At the rev-vdW-DF2 level, a 5-atom rhodium nucleus on the clean MgO(100) surface (prior to any reaction with the substrate) (remark: the same calculation in r2SCAN+rVV10 missed its lab check; the flat form isn't level) shows an energy of the heaped or upright form less the flat-lying form of -1.69 eV.
According to r2SCAN, the (-5 -3 4)/(0 -1 3) asymmetric boundary (misorientation angle 43°) in CuAl2 (θ) (remark: not checked against measurements) has an E_GB of 0.45 J m-2.
According to harmonic transition-state theory on optB88-vdW//rev-vdW-DF2, Mo(NH)I3* → MoI3* + NH* on the Mo/N-terminated β-Mo2N(001) surface (remark: the same calculation in rev-vdW-DF2 missed its lab check on barriers; only an estimate, as no saddle converged) has a log10(k_rev/s⁻¹) at 300 °C, per site at unit coverages of 7.6.
At the HSE06 at r2SCAN's lattice level, a C antisite on the Si site next to a Si antisite on the C site (CSi–SiC) in 4H-CSi in P6_3mc (4H polytype, charge 0, Cs symmetry, local vibrational mode: the 2nd highest of 4, mostly of atoms other than the defect's C and Si, in a phonon gap) (remark: its lab check passed, but had no case like this) shows a vibrational frequency in the harmonic approximation of 735 cm⁻¹.
According to ωB97M-V//ωB97X-D3(BJ), the gas-phase dissociative electron attachment e⁻ + BH(OiPr) → BH + OiPr⁻ (remark: not checked against measurements) has a thermochemical threshold at 0 K of 3.37 eV.
At the PBE0-D3(BJ)//ωB97X-D3(BJ) level, dissociative electron attachment to gas-phase Ti(OH) giving OH⁻ and Ti (remark: not checked against measurements; a ground state's spin is unsure) shows a thermochemical threshold at 0 K of 3.12 eV.
At the LDA level, tetragonal (P42/nmc) ZrO2 with Sr on 6.25% of the cation sites and compensating vacancies on 3.12% of the O sites (stress-free, one quasi-random Zr30Sr2O62 cell) (remark: the same calculation in r2SCAN+rVV10 missed its lab check) shows a relative energy with respect to the ferroelectric Pca2_1 phase of -34.1 meV per formula unit.
At the LAK level, Bi2Tl in P6/mmm (r2SCAN-optimized geometry) (remark: without dispersion, so weakly bound layers or chains may lie too far apart; the lattice has imaginary phonons at 295 K in one or more functionals) shows an average carrier speed at the Fermi level of 12.7 ×10⁵ m/s.
At the PBE0-D3(BJ) level, the gas-phase reaction Ta(OEt)5 + SiH4 → TaH(OEt)4 + SiH3(OEt) (remark: not checked against measurements) shows a reaction enthalpy at 298 K of 48.1 kJ mol⁻¹ and a molar reaction entropy Δ_rS_m at 298 K and 1 bar of 39 J/(mol K).
According to transition-state theory on rev-vdW-DF2//r2SCAN+rVV10, the reaction [S]* + Mo(NMe2)4 → NMe2* + [S]Mo(NMe2)3* (Mo(NMe2)4 = tetrakis(dimethylamido)molybdenum) at a full inhibitor layer of butanethiol (bound by BuSH → C4H9* + S* + ½ H2; 2.7 per nm²) on pristine W(110) (lateral cell area 1.48 nm², under 10 Pa of gas) (remark: not checked against measurements; from a constrained structure, not a true saddle; the product can fall back, so it assumes a further step that takes 1 s; the top may be a constrained point on the way into the layer; with estimated vibrations) has a base-10 logarithm of the per-site net rate in s⁻¹ at 150 °C, assuming no competing reactions of -11.3, a base-10 logarithm of the per-site net rate in s⁻¹ at 250 °C, assuming no competing reactions of -12.6 and a base-10 logarithm of the per-site net rate in s⁻¹ at 350 °C, assuming no competing reactions of -13.4.
At the r2SCAN+rVV10 level, the band of the scissor of SiH2 bonded to two Ge (one mode per cell) at the reacting site before the step Cl* + H* → HCl(g) (with both atoms from the first of two neighbouring top atoms that aren't dimerised (SiH-Cl and SiH-H); each site atom also has an outer H) on otherwise H-covered Ge(001)-2×1, with its top layer of Si (A_cell = 2.6 nm²) shows a vibrational frequency in the harmonic approximation of 904 cm⁻¹ and a harmonic wavenumber after deuteration (H → D) of 653 cm⁻¹.
According to r2SCAN, aluminum-doped HfO2, monoclinic P21/c polymorph, 6.25% cation-site substitution, 1.56% of O sites vacant as compensation (polar-phase (111) in-plane lattice, ε_∥ = +2%, this phase in its lowest-energy epitaxial orientation, single quasirandom Hf30Al2O63 supercell) (remark: not checked against measurements) has a shortest pseudocubic lattice parameter of 4.944 angstrom, an intermediate pseudocubic lattice parameter of 5.119 angstrom and a pseudocubic long-axis length of 5.265 angstrom.
At the rev-vdW-DF2//r2SCAN+rVV10 level, the etch step HF(g) → F (on 1 In) + H (on 1 As) (HF splitting its H-F bond, starting over In and As) on bare In0.5Ga0.5As(110) (1.46 nm² cell) (remark: not checked against measurements; the alloy is an ordered stand-in) shows a reaction barrier measured from the adsorbed initial state of 0.31 eV, a transition-state energy relative to the separated reactants of -0.21 eV and a ΔE‡_rev of 0.22 eV.
At the r2SCAN+rVV10 level, one K atom on free-standing pristine monolayer GaS (where it lands) (remark: the spin state depends on the k-mesh) shows a local magnetic moment on the K atom from Hirshfeld partitioning of 0.01 μ_B and a total spin moment of the cell of 1 μ_B.
At the rev-vdW-DF2 level, Ti(NH)Cl2* + H* → Ti(NH)Cl* + HCl* on TiN(100) (N/Ti termination) (remark: this method missed its lab check; the path may rise further; a much lower path may exist; only an estimate, as no saddle converged; a reactant or product has no intact minimum) shows an activation barrier with respect to the separately adsorbed reactants of 2.53 eV.
At the HSE06 on r2SCAN geometries level, an In atom (neighbours O at 2.10, 2.15, 2.16, 2.26 and 2.50 Å; H at 2.10 Å; nearest metal Zn at 3.22 Å; 2.1 Å from the defect) at an O vacancy holding two H (charge +1; as two H on metals; the missing O was bonded to 4 In and 1 Zn; nearest metals Zn at 1.9 Å, In at 2.4 Å, In at 2.6 Å, In at 2.8 Å and In at 2.8 Å) in non-crystalline In-Zn oxide of metal composition In:Zn = 5:1 (remark: a learned potential made the glass; the structure isn't a minimum in HSE06; this form is never the stable one in HSE06) shows a s-channel spin population in the atom's projector augmented-wave sphere of -0.006 electrons, a l = 1 projected spin population in the atom's PAW augmentation sphere of 0.005 electrons and a d-projected spin population within the atomic PAW sphere of 0.014 electrons.